Simulation summary

Task: estimate the HSE06 result for a Si atom occupying a B lattice site neighboring an O atom occupying a N lattice site in hexagonal boron nitride (at the measured lattice, charge +1, spin 1/2, about Cs symmetry, nucleus: B with 2 N at 1.40 to 1.43 Å and 1 O at 1.47 Å, 2.68 Å from the atom with the most spin, mean of 2 alike).
Answer: e²qQ/h for ¹¹B -3.39 MHz, electric field gradient asymmetry parameter 0.87 and spin density integrated over the atom's Voronoi cell 0.005 electrons